rutile stannic oxide, fluorine dopant on an oxygen site (F_O), charge +1, atom: Sn with 5 O at 2.01 to 2.06 Å and 1 F at 2.21 Å, 2.2 Å from the defect by HSE06 ΔSCF on r2SCAN geometries (remark: such values missed their lab check, which had only other elements) → E_B(Sn 3d) − E_B(Sn 3d, perfect crystal) 0.76 eV